Simulation summary

[GGA-PBEsol] Sc3RhNi2Sn3 (space group P-62m), (10-10) surface, 12.6 Å film: workfunction = 3.84 eV